Compound & Case & Method & Remark & Result \\
\hline
InGaZnO$_{4}$ in the amorphous state & O atom (of a hydroxyl; neighbours Ga at 1.85 Å (which has 4 O), Ga at 2.01 Å (6 O); H at 1.006 Å; 1.01 Å from the defect) at interstitial H (charge -1; as a hydroxyl; nearest metals Ga at 2.2 Å, Ga at 2.5 Å, Ga at 2.7 Å, Zn at 2.8 Å and In at 3.0 Å) & r²SCAN & not checked against measurements; a learned potential made the glass; metals trap two of the electrons, and in HSE06 such forms are almost never as stable as charge +1; includes a lasting rearrangement of the glass; without the cell's charged background, about 0.2 eV higher per unit of positive charge; with the core hole its sign may differ & initial-state O 1s core-level binding energy shift relative to the O average in the defect-free film -0.41 eV; initial-state O 1s core-level shift (CLS) from the same atom's binding energy in the pristine structure 0.63 eV \\
a-InGaZnO (In:Ga:Zn = 1:1:4) & O atom (bonded to 1 In and 3 Zn; 3.89 Å from the defect) at interstitial H (charge +1; as a hydroxyl; nearest metals Zn at 2.5 Å, In at 2.6 Å, Ga at 2.7 Å, In at 2.8 Å and Zn at 2.9 Å) & r²SCAN & not checked against measurements; a learned potential made the glass; without the cell's charged background, about 0.2 eV higher per unit of positive charge; with the core hole its sign may differ & initial-state O 1s core-level binding energy shift relative to the O average in the defect-free film -0.17 eV; initial-state O 1s core-level shift (CLS) from the same atom's binding energy in the pristine structure -0.02 eV \\
amorphous In2O3 & O atom (bonded to 4 In; 3.12 Å from the defect) at an O vacancy (charge 0; the missing O was bonded to 3 In; nearest metals In at 1.9 Å, In at 2.4 Å, In at 3.1 Å, In at 3.7 Å and In at 3.8 Å) & r²SCAN & not checked against measurements; a learned potential made the glass; the structure isn't a minimum in HSE06; it may ionize in a larger cell; includes a lasting rearrangement of the glass; with the core hole its sign may differ & initial-state O 1s core-level binding energy shift relative to the O average in the defect-free film -0.10 eV; initial-state O 1s core-level shift (CLS) from the same atom's binding energy in the pristine structure -0.04 eV \\
amorphous In-Ga-Zn oxide (In:Ga:Zn = 5:1:3) & O atom (bonded to 3 In and 1 Zn; 3.37 Å from the defect) at interstitial H (charge -1; as a hydroxyl; nearest metals Zn at 2.7 Å, In at 2.8 Å, In at 2.8 Å, In at 2.8 Å and Zn at 2.9 Å) & r²SCAN & not checked against measurements; a learned potential made the glass; it may ionize in a larger cell; metals trap two of the electrons, and in HSE06 such forms are almost never as stable as charge +1; includes a lasting rearrangement of the glass; without the cell's charged background, about 0.2 eV higher per unit of positive charge; with the core hole its sign may differ & initial-state O 1s core-level binding energy shift relative to the O average in the defect-free film -0.66 eV; initial-state O 1s core-level shift (CLS) from the same atom's binding energy in the pristine structure -0.47 eV \\
amorphous ternary oxide containing indium and zinc in a mole ratio of 1 to 2 & O atom (bonded to 3 In and 1 Zn; 3.25 Å from the defect) at an O vacancy (charge +2; the missing O was bonded to 3 In and 1 Zn; nearest metals In at 2.3 Å, Zn at 2.5 Å, In at 2.7 Å, In at 3.2 Å and In at 3.3 Å) & r²SCAN & not checked against measurements; a learned potential made the glass; without the cell's charged background, about 0.2 eV higher per unit of positive charge; with the core hole its sign may differ & initial-state O 1s core-level binding energy shift relative to the O average in the defect-free film 0.53 eV; initial-state O 1s core-level shift (CLS) from the same atom's binding energy in the pristine structure 0.24 eV \\
a-InGaZnO (In:Ga:Zn = 1:3:2) & O atom (bonded to 1 In and 2 Ga; 3.84 Å from the defect) at an O vacancy (charge 0; the missing O was bonded to 1 In, 1 Ga and 1 Zn; nearest metals Zn at 1.7 Å, In at 2.0 Å, Ga at 2.6 Å, Zn at 3.2 Å and Ga at 3.6 Å) & r²SCAN & not checked against measurements; a learned potential made the glass; with the core hole its sign may differ & initial-state O 1s core-level binding energy shift relative to the O average in the defect-free film -0.85 eV; initial-state O 1s core-level shift (CLS) from the same atom's binding energy in the pristine structure -0.24 eV \\
amorphous In-Zn oxide (In:Zn = 1:1) & O atom (bonded to 2 In and 1 Zn; 3.07 Å from the defect) at an O vacancy (charge +2; the missing O was bonded to 4 In; nearest metals In at 1.8 Å, In at 2.3 Å, In at 2.7 Å, In at 2.7 Å and In at 3.4 Å) & r²SCAN & not checked against measurements; a learned potential made the glass; the structure isn't a minimum in HSE06; includes a lasting rearrangement of the glass; without the cell's charged background, about 0.2 eV higher per unit of positive charge; with the core hole its sign may differ & initial-state O 1s core-level binding energy shift relative to the O average in the defect-free film -0.10 eV; initial-state O 1s core-level shift (CLS) from the same atom's binding energy in the pristine structure -0.02 eV \\
amorphous ternary oxide containing gallium and zinc in a mole ratio of 2 to 1 & O atom (bonded to 2 Ga and 2 Zn; 3.94 Å from the defect) at interstitial H (charge -1; as H on metal; nearest metals Ga at 1.6 Å, Ga at 2.1 Å, Ga at 2.9 Å, Zn at 3.1 Å and Zn at 3.2 Å) & r²SCAN & not checked against measurements; a learned potential made the glass; usually not the lowest form at this charge; includes a lasting rearrangement of the glass; without the cell's charged background, about 0.2 eV higher per unit of positive charge; with the core hole its sign may differ & initial-state O 1s core-level binding energy shift relative to the O average in the defect-free film -0.08 eV; initial-state O 1s core-level shift (CLS) from the same atom's binding energy in the pristine structure 0.06 eV \\
a-InGaZnO (In:Ga:Zn = 4:2:3) & O atom (bonded to 2 In, 1 Ga and 1 Zn; 3.75 Å from the defect) at interstitial H (charge +1; as a hydroxyl; nearest metals Zn at 2.5 Å, In at 2.6 Å, Ga at 2.6 Å, In at 3.3 Å and Ga at 3.4 Å) & r²SCAN & not checked against measurements; a learned potential made the glass; includes a lasting rearrangement of the glass; without the cell's charged background, about 0.2 eV higher per unit of positive charge; with the core hole its sign may differ & initial-state O 1s core-level binding energy shift relative to the O average in the defect-free film -0.09 eV; initial-state O 1s core-level shift (CLS) from the same atom's binding energy in the pristine structure -0.01 eV \\
a-InGaZnO (In:Ga:Zn = 1:2:1) & O atom (bonded to 3 Ga; 3.12 Å from the defect) at an O vacancy holding one H (charge -1; as H on metal; the missing O was bonded to 3 Ga; nearest metals Ga at 1.4 Å, Zn at 2.0 Å, Ga at 2.3 Å, Zn at 3.0 Å and Ga at 3.2 Å) & r²SCAN & not checked against measurements; a learned potential made the glass; metals trap two of the electrons, and in HSE06 such forms are almost never as stable as charge +1; without the cell's charged background, about 0.2 eV higher per unit of positive charge; with the core hole its sign may differ & initial-state O 1s core-level binding energy shift relative to the O average in the defect-free film 0.09 eV; initial-state O 1s core-level shift (CLS) from the same atom's binding energy in the pristine structure 0.22 eV \\
a-InGaZnO (In:Ga:Zn = 3:1:1) & O atom (bonded to 3 In and 1 Ga; 3.12 Å from the defect) at interstitial H (charge +1; as a hydroxyl; nearest metals In at 2.6 Å, In at 2.6 Å, In at 2.8 Å, In at 2.9 Å and In at 3.1 Å) & r²SCAN & not checked against measurements; a learned potential made the glass; without the cell's charged background, about 0.2 eV higher per unit of positive charge; with the core hole its sign may differ & initial-state O 1s core-level binding energy shift relative to the O average in the defect-free film 0.00 eV; initial-state O 1s core-level shift (CLS) from the same atom's binding energy in the pristine structure 0.05 eV \\
amorphous ternary oxide containing indium and zinc in a mole ratio of 5 to 1 & O atom (of a hydroxyl; neighbours In at 2.14 Å (which has 5 O), Zn at 2.46 Å (5 O), In at 2.48 Å (6 O), In at 2.52 Å (6 O); H at 1.012 Å; 1.01 Å from the defect) at interstitial H (charge -1; as a hydroxyl; nearest metals In at 2.6 Å, In at 2.7 Å, In at 2.8 Å, In at 2.9 Å and In at 2.9 Å) & r²SCAN & not checked against measurements; a learned potential made the glass; it may ionize in a larger cell; metals trap two of the electrons, and in HSE06 such forms are almost never as stable as charge +1; includes a lasting rearrangement of the glass; without the cell's charged background, about 0.2 eV higher per unit of positive charge; with the core hole its sign may differ & initial-state O 1s core-level binding energy shift relative to the O average in the defect-free film 0.95 eV; initial-state O 1s core-level shift (CLS) from the same atom's binding energy in the pristine structure 0.76 eV \\
a-InGaZnO (In:Ga:Zn = 3:1:2) & O atom (bonded to 1 In and 2 Ga; 3.50 Å from the defect) at an O vacancy (charge 0; the missing O was bonded to 2 In and 1 Ga; nearest metals In at 1.7 Å, In at 1.9 Å, Ga at 2.3 Å, In at 3.3 Å and In at 3.7 Å) & r²SCAN & not checked against measurements; a learned potential made the glass; it may ionize in a larger cell; with the core hole its sign may differ & initial-state O 1s core-level binding energy shift relative to the O average in the defect-free film 0.54 eV; initial-state O 1s core-level shift (CLS) from the same atom's binding energy in the pristine structure -0.01 eV \\
a-InGaZnO (In:Ga:Zn = 3:2:1) & O atom (bonded to 3 Ga; 2.23 Å from the defect) at an O vacancy holding one H (charge -1; as H on metal; the missing O was bonded to 2 In and 2 Ga; nearest metals Ga at 2.0 Å, In at 2.1 Å, In at 2.2 Å, Ga at 2.2 Å and In at 3.5 Å) & r²SCAN & not checked against measurements; a learned potential made the glass; metals trap two of the electrons, and in HSE06 such forms are almost never as stable as charge +1; without the cell's charged background, about 0.2 eV higher per unit of positive charge; with the core hole its sign may differ & initial-state O 1s core-level binding energy shift relative to the O average in the defect-free film 0.20 eV; initial-state O 1s core-level shift (CLS) from the same atom's binding energy in the pristine structure -0.25 eV \\
amorphous ternary oxide containing gallium and zinc in a mole ratio of 1 to 5 & O atom (bonded to 1 Ga and 3 Zn; to 2 Ga and 2 Zn without the defect; 2.19 Å from the defect) at an O vacancy (charge +2; the missing O was bonded to 1 Ga and 3 Zn; nearest metals Zn at 2.1 Å, Zn at 2.2 Å, Zn at 2.3 Å, Ga at 2.4 Å and Zn at 3.5 Å) & r²SCAN & not checked against measurements; a learned potential made the glass; includes a lasting rearrangement of the glass; without the cell's charged background, about 0.2 eV higher per unit of positive charge; with the core hole its sign may differ & initial-state O 1s core-level binding energy shift relative to the O average in the defect-free film 0.44 eV; initial-state O 1s core-level shift (CLS) from the same atom's binding energy in the pristine structure -0.32 eV \\
amorphous In-Ga-Zn oxide (In:Ga:Zn = 2:1:2) & O atom (bonded to 2 In, 1 Ga and 1 Zn; 3.24 Å from the defect) at an O vacancy (charge +2; the missing O was bonded to 2 In, 1 Ga and 1 Zn; nearest metals Zn at 1.9 Å, Ga at 2.0 Å, In at 2.4 Å, In at 2.6 Å and Ga at 3.3 Å) & r²SCAN & not checked against measurements; a learned potential made the glass; without the cell's charged background, about 0.2 eV higher per unit of positive charge; with the core hole its sign may differ & initial-state O 1s core-level binding energy shift relative to the O average in the defect-free film -0.13 eV; initial-state O 1s core-level shift (CLS) from the same atom's binding energy in the pristine structure -0.28 eV \\
amorphous ternary oxide containing indium and gallium in a mole ratio of 1 to 1 & O atom (bonded to 3 In and 1 Ga; 3.37 Å from the defect) at interstitial H (charge +1; as a hydroxyl; nearest metals Ga at 2.4 Å, In at 2.7 Å, Ga at 2.8 Å, In at 2.9 Å and In at 3.1 Å) & r²SCAN & not checked against measurements; a learned potential made the glass; includes a lasting rearrangement of the glass; without the cell's charged background, about 0.2 eV higher per unit of positive charge; with the core hole its sign may differ & initial-state O 1s core-level binding energy shift relative to the O average in the defect-free film 0.83 eV; initial-state O 1s core-level shift (CLS) from the same atom's binding energy in the pristine structure 0.60 eV \\
a-InGaZnO (In:Ga:Zn = 1:3:6) & O atom (bonded to 1 In, 1 Ga and 1 Zn; 3.07 Å from the defect) at an O vacancy holding one H (charge -1; as H on metal; the missing O was bonded to 1 In, 1 Ga and 2 Zn; nearest metals Ga at 1.9 Å, Zn at 2.0 Å, Zn at 2.3 Å, In at 2.9 Å and Zn at 3.5 Å) & r²SCAN & not checked against measurements; a learned potential made the glass; it may ionize in a larger cell; metals trap two of the electrons, and in HSE06 such forms are almost never as stable as charge +1; without the cell's charged background, about 0.2 eV higher per unit of positive charge; with the core hole its sign may differ & initial-state O 1s core-level binding energy shift relative to the O average in the defect-free film 0.12 eV; initial-state O 1s core-level shift (CLS) from the same atom's binding energy in the pristine structure 0.13 eV \\
a-InGaZnO (In:Ga:Zn = 4:1:1) & O atom (bonded to 2 In and 1 Zn; to 3 In and 1 Zn without the defect; 3.65 Å from the defect) at interstitial H (charge -1; as a hydroxyl; nearest metals Ga at 2.4 Å, In at 2.6 Å, In at 2.7 Å, In at 2.8 Å and In at 3.2 Å) & r²SCAN & not checked against measurements; a learned potential made the glass; metals trap two of the electrons, and in HSE06 such forms are almost never as stable as charge +1; includes a lasting rearrangement of the glass; without the cell's charged background, about 0.2 eV higher per unit of positive charge; with the core hole its sign may differ & initial-state O 1s core-level binding energy shift relative to the O average in the defect-free film -1.03 eV; initial-state O 1s core-level shift (CLS) from the same atom's binding energy in the pristine structure -1.26 eV \\
a-InGaZnO (In:Ga:Zn = 10:1:1) & O atom (bonded to 2 Ga and 1 Zn; 2.84 Å from the defect) at an O vacancy holding two H (charge 0; as two H on metals; the missing O was bonded to 2 In, 1 Ga and 1 Zn; nearest metals Ga at 2.2 Å, Zn at 2.2 Å, In at 2.2 Å, In at 2.3 Å and In at 3.6 Å) & r²SCAN & not checked against measurements; a learned potential made the glass; with the core hole its sign may differ & initial-state O 1s core-level binding energy shift relative to the O average in the defect-free film 0.41 eV; initial-state O 1s core-level shift (CLS) from the same atom's binding energy in the pristine structure -0.01 eV \\
amorphous In-Ga-Zn oxide (In:Ga:Zn = 1:1:2) & O atom (bonded to 1 In, 1 Ga and 1 Zn; 3.62 Å from the defect) at an O vacancy holding one H (charge -1; as H on metal; the missing O was bonded to 1 In, 1 Ga and 2 Zn; nearest metals Zn at 2.1 Å, In at 2.3 Å, Zn at 2.3 Å, Ga at 2.5 Å and Ga at 3.4 Å) & r²SCAN & not checked against measurements; a learned potential made the glass; metals trap two of the electrons, and in HSE06 such forms are almost never as stable as charge +1; includes a lasting rearrangement of the glass; without the cell's charged background, about 0.2 eV higher per unit of positive charge; with the core hole its sign may differ & initial-state O 1s core-level binding energy shift relative to the O average in the defect-free film -0.15 eV; initial-state O 1s core-level shift (CLS) from the same atom's binding energy in the pristine structure -0.51 eV \\
amorphous ternary oxide containing indium and gallium in a mole ratio of 1 to 2 & O atom (bonded to 1 In and 2 Ga; 3.56 Å from the defect) at an O vacancy (charge 0; the missing O was bonded to 2 In and 2 Ga; nearest metals Ga at 1.8 Å, In at 1.8 Å, Ga at 2.2 Å, In at 2.8 Å and Ga at 3.5 Å) & r²SCAN & not checked against measurements; a learned potential made the glass; includes a lasting rearrangement of the glass; with the core hole its sign may differ & initial-state O 1s core-level binding energy shift relative to the O average in the defect-free film 0.14 eV; initial-state O 1s core-level shift (CLS) from the same atom's binding energy in the pristine structure -0.37 eV \\
a-Al$_{2}$O$_{3}$ between tungsten (110) contacts & model's only O atom bonded to two Al in the amorphous Al2O3 in a stack & PBEsol on r²SCAN geometries & atoms' shifts narrowly missed their lab check; one small model of the interface; the stack has a lower, rebuilt form; the shift's zero is unsure by a few tenths of an eV & initial-state O 1s binding-energy shift (relative to the mean line 3 to 5.5 Å from the metal in the amorphous Al2O3) -0.55 eV \\
amorphous In-Ga-Zn oxide (In:Ga:Zn = 2:2:1) & O atom (bonded to 1 In and 2 Ga; 2.40 Å from the defect) at interstitial H (charge +1; as a hydroxyl; nearest metals Ga at 2.4 Å, In at 2.5 Å, Ga at 2.5 Å, Zn at 2.6 Å and Ga at 2.9 Å) & r²SCAN & not checked against measurements; a learned potential made the glass; without the cell's charged background, about 0.2 eV higher per unit of positive charge; with the core hole its sign may differ & initial-state O 1s core-level binding energy shift relative to the O average in the defect-free film -0.37 eV; initial-state O 1s core-level shift (CLS) from the same atom's binding energy in the pristine structure 0.16 eV \\
amorphous Ga2O3 & O atom (bonded to 3 Ga; 2.93 Å from the defect) at interstitial H (charge -1; as a hydroxyl; nearest metals Ga at 2.6 Å, Ga at 2.6 Å, Ga at 2.8 Å, Ga at 2.9 Å and Ga at 3.1 Å) & r²SCAN & not checked against measurements; a learned potential made the glass; metals trap two of the electrons, and in HSE06 such forms are almost never as stable as charge +1; includes a lasting rearrangement of the glass; without the cell's charged background, about 0.2 eV higher per unit of positive charge; with the core hole its sign may differ & initial-state O 1s core-level binding energy shift relative to the O average in the defect-free film -0.35 eV; initial-state O 1s core-level shift (CLS) from the same atom's binding energy in the pristine structure 0.11 eV \\
a-InGaZnO (In:Ga:Zn = 2:3:1) & O atom (bonded to 1 In, 1 Ga and 1 Zn; 3.35 Å from the defect) at an O vacancy holding two H (charge 0; as two H on metals; the missing O was bonded to 1 In and 2 Ga; nearest metals Ga at 1.8 Å, In at 2.1 Å, Ga at 2.5 Å, Zn at 3.3 Å and Ga at 3.4 Å) & r²SCAN & not checked against measurements; a learned potential made the glass; with the core hole its sign may differ & initial-state O 1s core-level binding energy shift relative to the O average in the defect-free film -0.59 eV; initial-state O 1s core-level shift (CLS) from the same atom's binding energy in the pristine structure -0.03 eV \\